First-principles data

[HSE06 on r2SCAN geometries] low-density amorphous InGaZnO4 (5.53 g/cm³), In atom (bonded to 5 O; 3.27 Å from the defect) at an O vacancy (charge +2; the missing O was bonded to 2 In and 1 Ga; nearest metals In at 2.4 Å, In at 2.5 Å, Ga at 2.9 Å, Ga at 3.0 Å and Zn at 3.1 Å) (remark: such values missed their lab check, which had only other elements; a learned potential made the glass): ¹¹⁵In quadrupolar coupling constant C_Q = -80 MHz